Computed values

crystal; symmetry; theory; energy above the convex hull [meV/atom]; cohesive energy of the solid [eV atom⁻¹]; crystal density [g/cm³]
AsFeP; No. 31; r²SCAN; 31; 3.91; 6.50